First-principles data

NbHfC₂ [R-3m, No. 166]
functional: PET-OMAD-S (machine-learned potential)
volume: 12 Å³/atom